Crystal & Functional & Remark & Result \\
\hline
InAs0.9375Sb0.0625/In0.1875Al0.8125As0.5Sb0.5 on InAs(001) & HSE06 + spin-orbit coupling & - & electron barrier from the first layer into the second 1.17 eV; hole barrier from the first layer into the second 0.0444 eV; theoretical first layer's gap 0.212 eV; theoretical second layer's gap 1.43 eV \\
InP/CdMgS (Cd content 62.5%) heterojunction, pseudomorphic on InP(110) & HSE06 + spin-orbit coupling & this method failed a lab check: barrier for electrons & electron barrier from the first layer into the second 0.0851 eV \\
AlGaAs (Al content 25%)/In0.125Ga0.875As0.75Sb0.25 heterojunction, pseudomorphic on GaAs(001) & HSE06 + spin-orbit coupling & - & electron barrier from the first layer into the second -0.256 eV; hole barrier from the first layer into the second -0.613 eV; theoretical first layer's gap 1.62 eV; theoretical second layer's gap 0.754 eV \\
Sr0.5Pb0.5TiO3/SrTiO3 heterojunction, pseudomorphic on SrTiO3(001) & a dielectric-dependent hybrid + spin-orbit coupling & this method failed a lab check: barrier for electrons & electron barrier from the first layer into the second 0.0679 eV \\